{"formula": "Ca3Ge3Pt2", "sg": "#11", "case": "C(i)^{×} defect, 32-atom cell", "xc": "hybrid DFT (HSE06)", "density of electronic states g(E) within roughly 0.4 eV on either side of the Fermi level [states/eV per atom]": 0.366}
{"formula": "GeMoSiTa2Zr", "sg": "#5", "xc": "BLYP", "density of electronic states g(E) within roughly 0.4 eV on either side of the Fermi level [states/eV per atom]": 0.716}
{"formula": "Al5Ru6W", "sg": "#65", "case": "v(Al)^{×} defect (site 3 of 3), 36-atom cell", "xc": "mBEEF", "density of electronic states g(E) within roughly 0.4 eV on either side of the Fermi level [states/eV per atom]": 0.637}
{"formula": "AlIn2N2P", "sg": "#44", "case": "(010)-oriented surface, 5.0 Å film", "xc": "hybrid DFT (HSE06)", "calculated energy gap [eV]": 0.00}
{"formula": "In2PdSr2", "sg": "#12", "case": "(010)-oriented surface, 8.8 Å film", "xc": "DFT (r2SCAN)", "surface formation energy [J m⁻²]": 0.73}
{"formula": "Ba2CaFeO6", "sg": "#225", "case": "(110)-oriented surface, 5.8 Å film", "xc": "DFT (r2SCAN)", "workfunction [eV]": 4.67}
{"formula": "Ca5P2Sb", "sg": "#69", "case": "Bi(P) defect, 1 in 8", "xc": "hybrid DFT (HSE06)", "energy of substitution [eV]": 1.35}
{"formula": "AlGa4InSb6", "sg": "#8", "case": "v(Sb)^{×} defect (site 2 of 4), 36-atom cell, from the pure elements", "xc": "hybrid DFT (HSE06)", "remark": "doubtful: it includes the strain energy of another functional's geometry", "energy of formation [eV]": 3.64}
{"formula": "AuGeZn", "sg": "#216", "case": "(110)-oriented surface, 6.4 Å film", "xc": "hybrid DFT (HSE06)", "remark": "doubtful: it includes the strain energy of another functional's geometry", "surface formation energy [J m⁻²]": 0.82}
{"formula": "TaPd6Bi", "sg": "P4/mmm", "case": "neutral Ta vacancy, 32-atom cell", "xc": "DFT (PBEsol)", "density of electronic states g(E) within roughly 0.4 eV on either side of the Fermi level [states/eV per atom]": 0.432}
{"formula": "Ga2Ge2Y5", "sg": "#8", "xc": "MACE-MPA-0 (machine-learned potential)", "aggregate shear-wave velocity VS [km/s]": 2.794, "θD^el [K]": 317.7}
{"formula": "Br6In2Pb", "sg": "#146", "xc": "hybrid DFT (HSE06)", "calculated largest energy gap near the Fermi level [eV]": 2.989, "calculated energy gap between occupied and unoccupied states [eV]": 2.989}
{"formula": "Al4IrRh", "case": "(010) slab, about 7 Å thick (on the ordered crystal's own axes), with Co for the outermost Al", "xc": "DFT (r2SCAN)", "workfunction [eV]": 4.44}
{"formula": "delafossite CuAlO2", "sg": "R-3m", "case": "(11-20) surface, 10.0 Å film", "xc": "PBEsol+D3(BJ)", "valence band maximum below the vacuum level [eV]": 4.68}
{"formula": "Cu2GaNi3", "sg": "#164", "case": "(10-10)-oriented surface, 10.3 Å film", "xc": "DFT (PBEsol)", "surface formation energy [J m⁻²]": 2.19}
{"formula": "ScPo", "sg": "P63/mmc", "xc": "DFT (LDA)", "ΔEf [eV per atom]": -0.74}
{"formula": "HfO8Sn3", "sg": "#3", "case": "H(i)^{×} defect, 24-atom cell", "xc": "DFT (LDA)", "calculated largest energy gap near the Fermi level [eV]": 2.047, "calculated energy gap between occupied and unoccupied states [eV]": 0.000}
{"formula": "Hg2In3P3S3Zn", "sg": "#8", "xc": "DFT (r2SCAN)", "CBM effective mass [m_0]": 0.09}
{"formula": "TaW7", "sg": "#115", "case": "Nb(Ta) defect, 1 in 4", "xc": "optB88-vdW", "density of electronic states g(E) within roughly 0.4 eV on either side of the Fermi level [states/eV per atom]": 0.526}
{"formula": "Ag5Zr3", "case": "(110) slab, about 7 Å thick, with Au for the outermost Ag", "xc": "DFT (r2SCAN)", "workfunction [eV]": 4.26}
{"formula": "Ir2PdSn4", "sg": "#166", "case": "(10-11)-oriented surface, 10.8 Å film", "xc": "r2SCAN+D3(BJ)-ATM", "workfunction [eV]": 4.39}
{"formula": "AlFe2Mo", "sg": "#225", "case": "(110)-oriented surface, 4.1 Å film", "xc": "DFT (LDA)", "remark": "not the ground state", "net magnetic moment μ [μB/atom]": 0.23}
{"formula": "Hf4TiZr3", "sg": "#31", "case": "W(Zr) defect (site 1 of 2), 1 in 12", "xc": "DFT (r2SCAN)", "density of electronic states g(E) within roughly 0.4 eV on either side of the Fermi level [states/eV per atom]": 0.978}
{"formula": "LaPdP", "sg": "P63/mmc", "case": "(11-20) surface, 8.5 Å film", "xc": "HISS", "remark": "doubtful: it includes the strain energy of another functional's geometry", "surface formation energy [J m⁻²]": 1.28}